MACE-MPA-0 (machine-learned potential) run on Cd3O8Sn2Zn (Imm2, #44), point defect Cd_Sn^0, 28-atom host supercell, chemical potentials taken from the elemental phases finished: defect formation enthalpy ΔHf = 3.9 eV